r²SCAN+rVV10 run on CeAg2SnBr8 (space group P2/m) finished: electron occupation of the 4f subshell per cerium atom = 1.1, barycentre of the filled part of the Ce 4f band referenced to the Fermi energy = -0.48 eV
r²SCAN+rVV10 run on monoclinic FeVSe3 (space group #4) finished: electron occupation of the 3d subshell per iron atom = 6.3, VBM-referenced center of mass of the occupied Fe 3d partial DOS = -3.60 eV, electron occupation of the 3d subshell per vanadium atom = 3.7, VBM-referenced center of mass of the occupied V 3d partial DOS = -1.74 eV, electron occupation of the 4p subshell per selenium atom = 4.6, VBM-referenced center of mass of the occupied Se 4p partial DOS = -2.91 eV